Task: estimate the derived from a search for surface states (r²SCAN) result for Sr2(AsO4)Cl (P21/c, no. 14) (remark: may differ on a face or cut of like energy).
Answer: semilocal Eg(surface)/Eg(bulk) 99 %

Q: What does derived from a search for surface states (r²SCAN+rVV10) give for CdBeSe2 (P41212)?
A: The semilocal Eg(surface)/Eg(bulk) is 100 %.

Q: What does derived from a search for surface states (r²SCAN) give for MgAl4As4Te (P21) (remark: may differ on a face or cut of like energy)?
A: The semilocal Eg(surface)/Eg(bulk) is 87 %.

Q: What does derived from a search for surface states (r²SCAN) give for InPO4 (indium orthophosphate) (Pnma, no. 62)?
A: The semilocal Eg(surface)/Eg(bulk) is 74 %.

Task: estimate the derived from a search for surface states (r²SCAN) result for MgZnAl2GeTe3 (Pc, no. 7).
Answer: semilocal Eg(surface)/Eg(bulk) 99 %

Q: What does derived from a search for surface states (r²SCAN) give for InAlO3 (C2/m, no. 12)?
A: The semilocal Eg(surface)/Eg(bulk) is 98 %.

Task: estimate the derived from a search for surface states (r²SCAN) result for IrAsS (Pca21, no. 29).
Answer: semilocal Eg(surface)/Eg(bulk) 67 %

Q: What does derived from a search for surface states (r²SCAN) give for MgGa2GeN4 (I-42m, no. 121) (remark: may differ on a face or cut of like energy)?
A: The semilocal Eg(surface)/Eg(bulk) is 80 %.